Computed values

r²SCAN+rVV10//rev-vdW-DF2 predicts that the reaction MoOCl4* → MoOCl3* + Cl* on Si-terminated Mo3Si(110) precovered with 3.0 N(CH3)2 per nm² (1.35 nm² cell) (remark: the same calculation in rev-vdW-DF2 missed its lab check on clean surfaces' barriers; the layer rearranges into a higher form than its reference, and a lower one may exist) has an activation barrier from the adsorbed reactant of 0.18 eV, an energy of the transition state relative to the gas-phase reactant of -3.27 eV and an energy of the transition state less that on the clean surface, both relative to the gas of 0.34 eV.

RPBE//rev-vdW-DF2 predicts that the reaction Ru(dmpd)2* → Ru(CH3C(CH2)CHC(CH2)CH2)(dmpd)* + H* on Ru(10-15) precovered with 1.2 dmpd per nm² (1.69 nm² cell, dmpd: 2,4-dimethylpentadienyl) (remark: an adsorbed state may be short-lived; the reactant is unbound in this method, so this means little) has an activation barrier from the adsorbed reactant of 0.43 eV.

r²SCAN+rVV10//rev-vdW-DF2 predicts that the reaction SiIOCH(CH2N(CH3)2)(CH3)* ⟶ dmap* + SiI* on a NiSi(010) slab terminated by Ni and Si (cell axes ordered b < a < c) (dmap: 1-dimethylamino-2-propoxide) (remark: the same calculation in rev-vdW-DF2 missed its lab check; the saddle has no imaginary mode on a rigid slab) has an activation barrier from the adsorbed reactant of 0.14 eV.

rev-vdW-DF2 predicts that the reaction Ru(acac)2(CO)2* → Ru(acac)(CO)2* + acac* on Al-terminated RuAl(100) precovered with 14.9 Al per nm² (1.61 nm² cell, acac: acetylacetonate) (remark: this method missed its lab check on clean surfaces' barriers; the program warned about an electronic state; an adsorbed state may be short-lived; the layer is metastable; DFT didn't follow the whole path) has an activation barrier from the adsorbed reactant of 0.39 eV.

rev-vdW-DF2 gives the reaction HfH(cyclo[CCHCHCHCH])(NH)Cl* → HfH(cyclo[CCHCHCHCH])Cl* + NH* on Hf/N-terminated HfN(100) (remark: this method missed its lab check) an activation barrier from the adsorbed reactant of 1.63 eV.

RPBE//rev-vdW-DF2 gives the reaction Ta(CH3)2(NH2)Cl2* → Ta(CH3)2(NH)Cl2* + H* on N-terminated ε-TaN(10-11) (remark: a bond is so stretched that an adsorbate may be little more than its pieces; the barrier may be far too high, as the path may not begin at the reactant's lowest pose) an activation barrier from the adsorbed reactant of 1.18 eV.

r²SCAN+rVV10//rev-vdW-DF2 gives scission of a ring bond in cyclo[CCHCH(O)CHCH]*, yielding CHCCHCHCHO*, on Pt(111) (remark: the same calculation in rev-vdW-DF2 missed its lab check) an activation barrier from the adsorbed reactant of 0.90 eV.

rev-vdW-DF2 gives the formation of SiCl3* and iPr-amd* from SiCl3N(C(CH3)(NCH(CH3)2))(CH(CH3)2)* on the CoSi2(110) surface terminated by Co and Si atoms (iPr-amd: N,N'-diisopropylacetamidinate) (remark: this method missed its lab check; a lower, chelated state may have been missed; only an estimate, as no saddle converged) an activation barrier from the adsorbed reactant of 0.91 eV.

r²SCAN+rVV10//rev-vdW-DF2 predicts that the reaction SiI4* → SiI3* + I* on Mo/Si-terminated tetragonal MoSi2(110) (remark: the same calculation in rev-vdW-DF2 missed its lab check; the barrier may be too low, as DFT didn't follow the whole path) has an activation barrier from the adsorbed reactant of 0.31 eV and an energy of the transition state relative to the gas-phase reactant of -2.77 eV.

optB88-vdW//rev-vdW-DF2 predicts that the reaction SiH3Cl* → SiH2Cl* + H* on Si-terminated tetragonal WSi2(112) precovered with 4.8 CH3 per nm² (1.24 nm² cell) (remark: the same calculation in rev-vdW-DF2 missed its lab check on clean surfaces' barriers; the surface itself rearranges; the layer rearranges into a higher form than its reference, and a lower one may exist) has an activation barrier from the adsorbed reactant of 1.35 eV, a reverse activation barrier from the separately adsorbed products of 1.53 eV and an energy of the transition state relative to the gas-phase reactant of 1.03 eV.

r²SCAN+rVV10//rev-vdW-DF2 gives Al(CH3)2Cl* → Al(CH3)Cl* + CH3* on the Al/Ir-terminated IrAl(110) surface with 3.9 preadsorbed Al atoms/nm² (1.02 nm² cell) (remark: the same calculation in rev-vdW-DF2 missed its lab check on clean surfaces' barriers; it may split as it lands; the saddle is mainly another motion than the bond's breaking; further bonds break past the saddle) an activation barrier from the adsorbed reactant of 0.53 eV.

rev-vdW-DF2 gives Al(C2H5)3* → Al(C2H5)2* + C2H5* on Cl-precovered, Al-terminated Al3Ta(110) (7.2 Cl/nm²) (1.4 nm² cell) (remark: this method missed its lab check on clean surfaces' barriers; the surface itself rearranges; the layer rearranges into a lower form than its reference; the barrier may be far too high, as the path may not begin at the reactant's lowest pose; counts from the reactant's rearranged layer; the top may be too high, as its layer is in a higher form than the reactant's; may include a further rebuilding of the surface) an activation barrier from the adsorbed reactant of 0.63 eV.

r²SCAN+rVV10//rev-vdW-DF2 gives CH3OH* dissociation to CH3O* + H* on CO/Ir(111) with 3.9 CO species/nm² (1.03 nm² cell) (remark: the same calculation in rev-vdW-DF2 missed its lab check on clean surfaces' barriers) an activation barrier from the adsorbed reactant of 0.78 eV, a reverse activation barrier from the separately adsorbed products of 0.52 eV and an energy of the transition state less that on the clean surface, both relative to the gas of 0.10 eV.

rev-vdW-DF2 predicts that the dissociation step Co(CO)3(NO)(ad) → Co(CO)2(NO)(ad) + CO(ad) on Al/Co-terminated CoAl(110) precovered with 17.6 × 10¹⁴ Co atoms/cm² (0.91 nm² cell) (remark: this method missed its lab check on clean surfaces' barriers; it may split as it lands; only an estimate, as no saddle converged; further bonds break past the saddle) has an activation barrier from the adsorbed reactant of 0.29 eV.

r²SCAN+rVV10//rev-vdW-DF2 predicts that the reaction Mo(PhEt)2* → Mo(cyclo[C(CHCH3)CHCHCHCHCH])(PhEt)* + H* on Mo(110) precovered with 4.6 H per nm² (1.75 nm² cell, PhEt: ethylbenzene) (remark: the same calculation in rev-vdW-DF2 missed its lab check on clean surfaces' barriers) has an activation barrier from the adsorbed reactant of 0.39 eV.

r²SCAN+rVV10//rev-vdW-DF2 predicts that the dissociation step *Rh(CH3)(PF3)2 → *Rh(PF3)2 + *CH3 on the (100) facet of Rh (remark: the same calculation in rev-vdW-DF2 missed its lab check; a bond is so stretched that an adsorbate may be little more than its pieces; the barrier may be far too high, as the path may not begin at the reactant's lowest pose) has an activation barrier from the adsorbed reactant of 0.35 eV.

rev-vdW-DF2 predicts that the decomposition of surface-bound SiCl4 to surface-bound SiCl3 and Cl on Si-terminated ZrSi2(021) (c < a < b) (remark: this method missed its lab check; DFT didn't follow the whole path) has an activation barrier from the adsorbed reactant of 0.30 eV and an energy of the transition state relative to the gas-phase reactant of -0.07 eV.

rev-vdW-DF2 predicts that the surface step SiCl4* → SiCl3* + Cl* on the Ni termination of δ-Ni2Si(100) (cell axes b < a < c) covered beforehand with 2.9 CH2CHCH2 per nm² (1.05 nm² cell) (remark: this method missed its lab check on clean surfaces' barriers; the layer rearranges into a higher form than its reference, and a lower one may exist) has an activation barrier from the adsorbed reactant of 0.96 eV and an energy of the transition state relative to the gas-phase reactant of 0.48 eV.

optB88-vdW//rev-vdW-DF2 gives the surface reaction SiI2CH3(a) → SiICH3(a) + I(a) on the Si termination of HfSi(210) (unit cell axes b < c < a) (remark: the same calculation in rev-vdW-DF2 missed its lab check) an activation barrier from the adsorbed reactant of 0.04 eV.

RPBE//rev-vdW-DF2 gives Al(C2H5)3(a) → Al(C2H5)2(a) + C2H5(a) on Al-terminated Al3Ti(110) with 5.0 adsorbed C2H5 per nm² (1.4 nm² cell) (remark: it may split as it lands; the layer rearranges into a higher form than its reference, and a lower one may exist; further bonds break past the saddle; the reactant is unbound in this method, so this means little) an activation barrier from the adsorbed reactant of 3.40 eV.

r²SCAN+rVV10//rev-vdW-DF2 gives the reaction HMe-amd* → Me-amd* + H* on Al-terminated NiAl(100) (HMe-amd: N,N'-dimethylacetamidine, Me-amd: N,N'-dimethylacetamidinate) (remark: the same calculation in rev-vdW-DF2 missed its lab check) an activation barrier from the adsorbed reactant of 1.23 eV and an energy of the transition state relative to the gas-phase reactant of -2.23 eV.

RPBE//rev-vdW-DF2 gives the reaction Al(CH3CH(CH2)CH3)2(Cp)* → Al(CH3CH(CH2)CH3)2* + (Cp)* on Al/Cu-terminated θ-CuAl2(101) (remark: only an estimate, as no saddle converged; the reactant is unbound in this method, so this means little) an activation barrier from the adsorbed reactant of 0.37 eV.

r²SCAN+rVV10//rev-vdW-DF2 predicts that the reaction CH3C(CH2)CH2* → tmm* + H* on Al/Cu-terminated η2-CuAl(001) (axes b < c < a) (tmm: trimethylenemethane) (remark: the same calculation in rev-vdW-DF2 missed its lab check; the barrier may be too low, as DFT didn't follow the whole path) has an activation barrier from the adsorbed reactant of 0.97 eV.

r²SCAN+rVV10//rev-vdW-DF2 predicts that SiBrI* → SiBr* + I* on the Si/Ti-terminated C54-TiSi2(131) surface (lattice parameters a < b < c) (remark: the same calculation in rev-vdW-DF2 missed its lab check; a bond is so stretched that an adsorbate may be little more than its pieces; the saddle has no imaginary mode on a rigid slab; further bonds break past the saddle; the top lies below the separated reactants or products) has an activation barrier from the adsorbed reactant of 0.11 eV.